First-principles data

When the reaction 1/2 F2(g) → F(surface) on Si(111)-F surface with 1.7 nm⁻² of additional adsorbed F on top of one F per top Si atom (1.15 nm^2 surface supercell) is calculated with HSE06//r2SCAN+rVV10 (remark: r2SCAN+rVV10 missed its lab check on metals; a rebuilt layer, which a real surface needn't reach), the avg. reaction energy, zero to current coverage is -3.18 eV.

When the reaction S(g) → S(surface) on S-covered CoSi2(111), Si-Co-Si trilayer terminated (8.2 S per nm², starting from the bare surface) (1.10 nm^2 surface supercell) is calculated with r2SCAN+rVV10 (remark: not checked against measurements; a rebuilt layer, which a real surface needn't reach), the avg. reaction energy, zero to current coverage is -4.56 eV.

We ran r2SCAN+rVV10 on the reaction 1/2 F2(g) → F(surface) on F adsorbed on clean Rh(100), coverage 27.9 nm⁻² (1.15 nm^2 surface supercell) (remark: this method missed its lab check; a rebuilt layer, which a real surface needn't reach; its electronic state is in doubt; r2SCAN+rVV10's magnetism here may be an artefact) and found that its avg. reaction energy, zero to current coverage is -2.46 eV and its average reaction energy from 20.9 per nm² to this coverage is -2.17 eV.

When the reaction HF(g) → F(surface) + 1/2 H2(g) on 14.9 F/nm² adsorbed on the initially bare 4H-SiC (11-20) surface (1.07 nm^2 surface supercell) is calculated with rev-vdW-DF2//r2SCAN+rVV10 (remark: r2SCAN+rVV10 missed its lab check on metals; a rebuilt layer, which a real surface needn't reach), the avg. reaction energy, zero to current coverage is -1.49 eV.